Computed values

When Br/Mo(100) with 15.2 Br atoms nm⁻² adsorbed on the originally clean surface (0.79 nm² supercell) is calculated with r2SCAN+rVV10 (remark: a rebuilt layer, which a real surface needn't reach; from a provisional projection; r2SCAN+rVV10's magnetism here may be an artefact), the pre-modification mean ICOHP of the Mo-Mo back bonds that survive, at surface Mo that becomes bonded to 3 added Br is -2.24 eV and the final-state average ICOHP of the unbroken back bonds to Mo of surface Mo atoms having 3 added Br neighbors is -1.93 eV.